DFT results

Within hybrid DFT (HSE06), the H_i–Ti_Si center in 4H-SiC (4H polytype, charge 0, spin 1/2, on the quasi-cubic site of Si, about Cs symmetry, nucleus: Si with 4 C at 1.88 to 1.91 Å, 3.39 Å from the atom with the most spin) (remark: this charge is never the stable one) is found to have a Voronoi spin population of the atom of 0.016 electrons, a s contribution to the site's PAW-sphere spin magnetisation of 0.002 electrons, a local p-channel spin population (PAW-sphere projection) of 0.002 electrons and a d-orbital spin population in the atom's PAW sphere of 0.004 electrons.
Within DD-PBE0 on HSE06 geometries, the Li_i–Sc_Hf center in monoclinic HfO2 (charge +1, spin 1/2, about C1 symmetry, nucleus: Sc with 7 O at 2.04 to 2.27 Å and 1 Li at 2.43 Å, part of the defect, 2.19 Å from the atom with the most spin) is found to have a Voronoi spin population of the atom of -0.011 electrons.